Calculated properties

With HSE06-D3(BJ)//r2SCAN+rVV10, we obtain for the etch step CH2F2(g) → CH2F (on 1 S) + F (on 1 Zn) (CH2F2 breaking its C-F bond) on bare ZnS(110) of the F4̄3m zinc-blende polymorph (periodic surface cell, 1.22 nm² in area) (remark: not checked against measurements) an initial-state adsorption energy E_ads (negative values indicate binding) of -0.35 eV and a ΔE_rxn (separated reactants → product) of 0.15 eV.

With r2SCAN+rVV10, we obtain for a regular Si-O bond near the interface of amorphous HfO2 on amorphous SiO2 (1.3 Å into the amorphous SiO2 from interface 1, total charge 0, reaction: among the atoms of Si-O + HCl, a step that breaks Cl-H and forms O-H and Si-Cl) (remark: one path at one site in one model; not checked against measurements) a relative energy of the initial state (zero: separated neutral site and HCl gas molecule) of 0.09 eV and an energy of the final state with respect to the neutral site plus free HCl of 2.64 eV.

With r2SCAN+rVV10, we obtain for a surface Al atom (bonded to 3 N; 2.0 Å below the adsorbate-free surface's top heavy atom) beside reacted ZnEt2 (split into C2H5Zn (on F) and C2H5 (on Al)) on AlN(0001) surface with three F atoms per four surface Al atoms (adsorbate coverage of 1.00 per nm²) (remark: the slab has an unscreened polarization field; other products may be lower) a minimum Al–N bond length of 1.82 Å and a largest bonded Al–N distance of 1.83 Å.

With r2SCAN molecular dynamics, we obtain for the recoil ejection of MoBr from the surface of molybdenum (110) (clean starting surface, added bromine coverage 7.2 nm⁻²) (11.04 eV outward recoil normal to the surface applied to all of MoBr including shared ligands, one trajectory, 10 Mo-Mo, 1 Mo-Br, 2 Br-Mo bonds to the surface, Mo 2.07 Å below the highest atom, A = 0.84 nm², T = 0 K) a force on the MoBr group directed back towards the surface at 164.98 fs of 1.37 eV/Å, a force on the MoBr group directed back towards the surface at 207.86 fs of 0.88 eV/Å, a force on the MoBr group directed back towards the surface at 269.58 fs of 0.65 eV/Å and a force on the MoBr group directed back towards the surface at 364.18 fs of 0.56 eV/Å.

Calculations on a N(O)-H(i) pair in monoclinic gallium sesquioxide (on O bonded to 3 Ga at 1.87 Å on average, magnetization 1 μB per cell at charge +1 and 0 μB per cell at charge 0, not the lowest-energy form at charge +1) with HISS (remark: one charge is never the lowest (negative U); such values missed their lab check) yield a ħΩ (charge +1, +1/0 configuration coordinate) of 30 meV, a Franck–Condon energy EFC in final charge state 0, from the ground-state geometry of initial charge state +1 of 2.03 eV, an electron–phonon coupling strength (Huang–Rhys factor) in charge state 0, from the geometry of charge state +1 of 46, a ħΩ (charge 0, +1/0 configuration coordinate) of 41 meV and a PL band width W(0 K) for electron capture by the +1 state of 0.62 eV.

Calculations on a Zn atom (bonded to 4 O; 3.30 Å from the defect) at an O vacancy holding two H (charge +2; as one H on metal and a hydroxyl; the missing O was bonded to 1 Ga and 3 Zn; nearest metals Zn at 1.7 Å, Zn at 2.0 Å, Zn at 2.9 Å, Ga at 3.0 Å and Zn at 3.1 Å) in amorphous gallium zinc oxide with an atomic Ga:Zn ratio of 1:2 with DFT-r2SCAN (remark: not checked against measurements; a learned potential made the glass; includes a lasting rearrangement of the glass; without the cell's charged background, about 0.2 eV higher per unit of positive charge; with the core hole its sign may differ) yield an initial-state chemical shift of the Zn 1s binding energy from its mean in the defect-free film of -0.15 eV and a change in the atom's initial-state Zn 1s binding energy on introducing the defect of 0.02 eV.

Calculations on a surface Ga atom (bonded to 3 O, and to O of the adsorbate; 1.5 Å below the adsorbate-free surface's top heavy atom) beside the adsorbed product of the step O-Ta(NtBu)(NEt2)2* + H2O → O-Ta(NtBu)(NEt2)(OH)* + HNEt2 (earlier: Ta(NtBu)(NEt2)3 binds at O-H and loses NEt2 as HNEt2) on a-InGaZnO4 with OH coverage of 6.9 nm⁻² (adsorbate coverage of 0.86 per nm²) with r2SCAN on r2SCAN+rVV10 geometries (remark: one small patch, and a learned potential made the glass; the surface is metastable, as it has a lower form; the product may have lower forms) yield a ground-state QTAIM charge of Ga of 1.90 e and a net Bader charge of the core-ionized gallium atom, core-hole charge included of 2.29 e.

Calculations on polar orthorhombic (Pca21) Hf0.5Zr0.5O2 with Al on 3.12% of the cation sites and P on 3.12% of the cation sites (stress-free, one quasi-random Hf15Zr15AlPO64 cell) with r2SCAN+rVV10 (remark: not checked against measurements; uncertain, as one strain is very soft) yield a VRH bulk modulus of 198 GPa and a Hill shear modulus, GH of 93 GPa.

With r2SCAN+rVV10, we obtain for the band of the O-H stretch of OH bonded to Si (one mode per cell) at the reacting site after the step H2O(g) → OH* + H* (at the two atoms of one dimer (bare Si and bare Ge)) on Si(001)-(2×1) slab with the remaining surface sites passivated by hydrogen (computational cell 2.4 nm² in area) (remark: the product may have lower forms) an average length of the stretching bonds of 0.961 Å and an axial component of the bond's Cartesian interatomic force constant of 50.2 eV/Å².

With r2SCAN+rVV10, we obtain for the etch step (*O)3SiF + Cl2(g) → (*O)2SiClF + *OCl (Cl2 breaking the Si-O back bond) on α-quartz SiO2(10-10) at 7.6 vicinal silanol groups/nm² (simulation box with 1.31 nm² in-plane area) (remark: the reference surface relaxed to a lower form) a change in outward dipole moment per cell from the initial surface to the adsorbed products of 0.01 e Å.

With r2SCAN on HSE06 geometries, we obtain for a Ti(Hf)-O(i) pair in polar orthorhombic hafnium(IV) oxide [Pca2_1] (charge -1, spin 1/2, about C1 symmetry, nucleus: O with 3 Hf at 2.06 to 2.15 Å, 2.44 Å from the atom with the most spin) (remark: this charge is never the stable one; the electron may be partly the host's own) a ¹⁷O nuclear quadrupole coupling e²Qq/h of 1.77 MHz and a ∫(ρ↑ − ρ↓) dV over the atom's Voronoi cell of 0.043 electrons.

Calculations on a Si atom (bonded to 1 F at 1.60 Å and 3 Si at 2.34 to 2.36 Å; bonded to the added F; 0.8 Å into the Si0.75Ge0.25 from the interface) at a Si dangling bond (backed by three Si, a centre of the Pb family) with added F (charge 0; 0.1 Å into the Si0.75Ge0.25 from the interface) in a stack of SiO2 on Si0.75Ge0.25(110) strained to Si with r2SCAN ΔSCF on HSE06 geometries (remark: atoms' shifts narrowly missed their lab check; one small model of the interface; the frozen core made Si's shifts 12% too large in test molecules) yield a Si 2p core-level shift relative to the same atom in the defect-free structure of 1.01 eV.

With r2SCAN+rVV10 with HSE06 band edges, we obtain for As on Ga's site in zinc-blende GaSb [F-43m] (remark: an unsure finite-size correction; unreliable, as a larger cell changes the relaxation energy greatly) a relaxation energy for electron capture in charge state +1 of 0.12 eV.

With HSE06 on r2SCAN geometries, we obtain for a Zn atom (bonded to 4 O; 2.74 Å from the defect) at an O vacancy (charge 0; the missing O was bonded to 2 In and 2 Zn; nearest metals Zn at 1.7 Å, In at 2.1 Å, In at 2.1 Å, Zn at 2.7 Å and Zn at 3.3 Å) in amorphous indium zinc oxide with an atomic In:Zn ratio of 1:2 (remark: such values missed their lab check; a learned potential made the glass; it may ionize in a larger cell) a nuclear quadrupole coupling constant C_Q of ⁶⁷Zn of 26.6 MHz.

Calculations on an O atom (bonded to 1 In and 2 Ga; 3.31 Å from the defect) at an O vacancy (charge +2; the missing O was bonded to 1 Ga and 2 Zn; nearest metals Ga at 2.2 Å, Zn at 2.4 Å, Zn at 2.6 Å, Ga at 3.2 Å and Ga at 3.5 Å) in a-InGaZnO (In:Ga:Zn = 1:4:1) with DFT-r2SCAN (remark: not checked against measurements; a learned potential made the glass; includes a lasting rearrangement of the glass; without the cell's charged background, about 0.2 eV higher per unit of positive charge; with the core hole its sign may differ) yield an initial-state chemical shift of the O 1s binding energy from its mean in the defect-free film of 0.20 eV and a change in the atom's initial-state O 1s binding energy on introducing the defect of 0.39 eV.

With HSE06 on r2SCAN geometries, we obtain for an In atom (bonded to 4 O; to 5 O without the defect; 3.77 Å from the defect) at an O vacancy with one H 3.2 Å away (charge -1; as H on metal; the missing O was bonded to 2 In, 1 Ga and 1 Zn; the metals nearest to the vacant site are Ga at 1.5 Å, In at 1.9 Å, In at 2.1 Å, Ga at 3.7 Å and In at 3.8 Å) in a-InGaZnO (In:Ga:Zn = 4:1:1) (remark: such values missed their lab check, which had only other elements; a learned potential made the glass; it may ionize in a larger cell; metals trap two of the electrons, and in HSE06 such forms are almost never as stable as charge +1; includes a lasting rearrangement of the glass) a quadrupole coupling constant C_Q of ¹¹⁵In of -453 MHz.